At the r2SCAN+rVV10 level, monoclinic KBr2Cl (C2/m, no. 12) shows a calculated band gap of 2.03 eV.
According to HSE06, monoclinic Sr4As2BrCl (P2/m, no. 10) has a calculated band gap of 2.01 eV.
At the HSE06 level, orthorhombic LaAg2GaS4 (I222, no. 23) shows a calculated band gap of 1.18 eV.
At the r2SCAN+rVV10 level, cubic Rb2ScGaF6 (Fm-3m, no. 225) shows a calculated band gap of 4.44 eV.
According to HSE06, rhombohedral ZnSi(BO3)2 (R-3, no. 148) has a calculated band gap of 7.28 eV.
At the r2SCAN+rVV10 level, orthorhombic Rb2GeAs2 (Ibam, no. 72) shows a calculated band gap of 1.15 eV.
At the rev-vdW-DF2 level, hexagonal HfTe (P-6m2, no. 187) shows a calculated band gap of 0.00 eV.
According to HSE06, CsYMo2O8 (P-3m1) has a calculated band gap of 5.57 eV.
According to r2SCAN, cubic LiLaCd2 (Fm-3m, no. 225) has a calculated band gap of 0.00 eV.
At the r2SCAN level, orthorhombic LiSc3C4 (Immm, no. 71) shows a calculated band gap of 0.00 eV.
At the r2SCAN level, brezinaite (Cr3S4) (C2/m) shows a calculated band gap of 0.00 eV.
At the r2SCAN+rVV10 level, LiBa2Sb3 (I4mm) shows a calculated band gap of 0.00 eV.
At the r2SCAN+U level, orthorhombic Ni3MnO4 (Cmmm, no. 65) shows a calculated band gap of 2.13 eV.
At the r2SCAN level, tetragonal NaYNi2O4 (P4/mmm, no. 123) shows a calculated band gap of 0.00 eV.
At the r2SCAN level, orthorhombic LaAgGeS4 (Ama2, no. 40) shows a calculated band gap of 1.51 eV.
At the r2SCAN level, tetragonal BaTiSi2O7 (P4bm, no. 100) shows a calculated band gap of 3.89 eV.
At the HSE06 level, rhombohedral RbBiSe2 (R-3m, no. 166) shows a calculated band gap of 1.71 eV.
According to r2SCAN, cubic Ti2CoOs (Fm-3m, no. 225) has a calculated band gap of 0.00 eV.
According to HSE06, orthorhombic KLa2CuTeS3 (Cmcm, no. 63) has a calculated band gap of 2.31 eV.
According to HSE06, monoclinic Sn2OF2 (C2/m, no. 12) has a calculated band gap of 3.13 eV.
According to r2SCAN+rVV10, hexagonal Li2PtN (P6/mmm, no. 191) has a calculated band gap of 0.00 eV.
According to HSE06, trigonal Bi3SI7 (P3m1, no. 156) has a calculated band gap of 2.57 eV.
According to HSE06, tetragonal LaBiO2Te (I4_1/amd, no. 141) has a calculated band gap of 1.62 eV.
At the DD-r2SCANH with spin-orbit coupling level, tetragonal RbNaS (P4/nmm, no. 129) shows a calculated band gap of 4.73 eV.